scandium sesquisulfide (Sc<sub>2</sub>S<sub>3</sub>) in P-3m1, trigonal, isolated sheet, N = 3 layers
functional: rMS-RPBEl
directionally averaged hole effective mass (harmonic mean): 1.156 mₑ